DFT results

| Formula | Space group | Case | Theory | Result |
|---|---|---|---|---|
| CsBe2ScAl6V2O18 | R-3m | (0001) surface | DD-RSH-CAM, as a correction to r2SCAN | E_vac − E_VBM (DD-RSH-CAM) 8.18 eV; depth of the DD-RSH-CAM conduction band minimum below the vacuum level 1.43 eV |
| Rh3Ir5 | P4/mmm | - | r²SCAN | theoretical density 18.79 g cm⁻³; signed distance to the hull of all other phases (positive above) 12 meV/atom; atomization energy per atom 6.51 eV atom⁻¹; density of states at the Fermi level 0.99 per eV per atom |